First-principles data

The band of the O-H stretch of OH bonded to Hf and Si (one mode per cell) at the reacting site after the step La-O-H* + HfCl4 → La-O-HfCl3* + HCl (earlier: LaCp3 binds at O-H and loses Cp as CpH, then H2O replaces the grafted group's Cp with OH, releasing CpH (twice)) on (101)-oriented alpha-cristobalite SiO₂ with 4.9 Q3 Si-OH surface sites per nm² (slab model with a cell area of 1.6 nm²) was studied in r2SCAN+rVV10 (remark: such values missed their lab check in r2SCAN+rVV10; the product may have lower forms), where its vibrational frequency in the harmonic approximation equals 3647 1/cm, its ν_anh (Morse estimate) equals 3453 1/cm and its ν̃_harm with H replaced by ²H equals 2655 1/cm.